[r2SCAN ΔSCF on r2SCAN+rVV10 geometries] bare (10-10) face of AlN, surface Al atom (bonded to 3 N, and to F of the adsorbate; 0.1 Å above the adsorbate-free surface's top heavy atom; one of 3 alike) beside reacted hexafluorobutadiene (split into 3 × F (on Al) and C4F3 (on Al and N)), surface coverage 1.08 nm⁻² (remark: its lab check passed, but had no case like this; its calibration, in a metal, may not carry over; other products may be lower): core-level Al 2p3/2 binding energy (from the vacuum level of the adsorbate-free surface, calibrated to one measured line) = 78.07 eV
[r2SCAN ΔSCF on r2SCAN+rVV10 geometries] non-crystalline Al2O3 carrying 7.2 OH per nm² of surface, surface Al atom (bonded to 4 O; 3.0 Å below the adsorbate-free surface's top heavy atom) beside reacted ZrCp(NMe2)3 (turned into C11H24N3Zr (with H from the slab, on O)), surface coverage 0.45 nm⁻² (remark: its lab check passed, but had no case like this; one small patch, and a learned potential made the glass; the surface is metastable, as it has a lower form; its calibration, in a metal, may not carry over; other products may be lower): core-level Al 2p3/2 binding energy (from the vacuum level of the adsorbate-free surface, calibrated to one measured line) = 79.38 eV
[RPBE ΔSCF on r2SCAN+rVV10 geometries] bare Al(111) slab, surface Al atom (bonded to 8 Al, and to Pt of the adsorbate; level with the adsorbate-free surface's top heavy atom) beside reacted Pt(MeCp)Me3 (split into C3H9Pt (on Al) and C6H7 (on Al)), surface coverage 0.91 nm⁻² (remark: its lab check passed, but had no case like this; other products may be lower): core-level Al 2p3/2 binding energy (from the Fermi level, calibrated to one measured line) = 72.84 eV, core-level Al 2p3/2 binding-energy shift (relative to the substrate's own line) = 0.19 eV